Calculated properties

formula & symmetry & theory & result \\
\hline
UH12C8O6 & P-1, No. 2 & r²SCAN+rVV10 & per-atom electron population of the occupied C(2p) states 2.8; barycentre of the filled part of the C 2p band referenced to the valence band edge E_v -3.51 eV; per-atom electron population of the occupied O(2p) states 4.5; barycentre of the filled part of the O 2p band referenced to the valence band edge E_v -2.55 eV \\
SiBPN4 & R3, No. 146 & r2SCAN meta-GGA & m_e* 1.80 m_e \\
LiSrMoF6 & P312, No. 149 & HSE06 hybrid DFT & maximum absolute local magnetic moment on Mo (atomic-sphere integration) 1.75 Bohr magnetons \\
Cs2Pt(CN)4Cl2 & C2/c & r2SCAN meta-GGA & hull distance 345 meV per atom; cohesive energy 4.91 eV/atom; density 3.49 g/cm^3; heat of formation with spin-orbit effects included -0.355 eV/atom \\
LaY2Ni2B2N3 & I4/mmm, No. 139 & r2SCAN meta-GGA & λ at the reflectance dip 600 nm; R at the reflectance dip 26 % \\
C22H15ClN2 & P-1, No. 2 & r²SCAN+rVV10 & average Bader volume of C 10.5 Å3; average Bader volume of H 6.4 Å3; average Bader volume of N 16.6 Å3; average Bader volume of Cl 30.0 Å3 \\
Nb4AlGeC2 & P-6m2, No. 187 & r2SCAN meta-GGA & interband part of Im ε(ω) at a photon energy of 3 eV 18; interband part of Im ε(ω) at a photon energy of 5 eV 12 \\
Hf2TiAuN & P4/mmm, No. 123 & r2SCAN meta-GGA & nearest-neighbour bond length d(Ti–N) 2.05 Å; nearest-neighbour bond length d(Hf–N) 2.21 Å; nearest-neighbour bond length d(Hf–Au) 3.01 Å \\
Mg3ZrIn4 & I4/mmm & r2SCAN meta-GGA & formation energy from the elements -0.2 eV/atom \\
Cu3O2F2 & P21/c, No. 14 & r2SCAN meta-GGA & formation energy from the elements -1.2 eV/atom \\
Rb8O5 & C2/m, No. 12 & HSE06 hybrid DFT & theoretical energy gap 0.0 eV \\
CsKVS3 & C2/m, No. 12 & r²SCAN+rVV10 shifted to the HSE06 gap & theoretical absorption onset relative to the band gap 0.15 eV; direct-transition absorption onset at α = 10 × 10⁴ cm⁻¹ 3.57 eV; optical absorption coefficient for vertical transitions at a wavelength of 589 nm 0.00 per μm; theoretical maximum power conversion efficiency of a 0.5 μm thick solar cell from direct absorption 14.3 % \\